{"formula": "CaMg₈Al₄ intermetallic", "sg": "C2/m, no. 12", "case": "neutral interstitial Ca (Caᵢ), 26-atom host supercell", "xc": "revTPSS", "average DOS within approximately ±0.4 eV of the Fermi level [states/eV per atom]": 0.439}
{"formula": "Bi₂FeAlO₆ (bismuth iron aluminum oxide)", "sg": "R-3, no. 148", "case": "Cd dopant on a Fe site (Cd_Fe), 1 out of 4", "xc": "DFT-r2SCAN", "remark": "not the ground state", "a [angstrom]": 5.566, "lattice constant c [angstrom]": 13.12, "mean dopant-site bond length (CN = 6) [angstrom]": 2.252, "volume change per atom [%]": 1.051}